Simulation summary

## hexagonal As2 Pt1 Y6 (space group #189)
DFT (r2SCAN) results
formation energy per atom: -1.04 eV atom⁻¹

## cubic Fe1 Ni2 O4 (space group #227)
DFT (r2SCAN) results
formation energy per atom: -1.36 eV atom⁻¹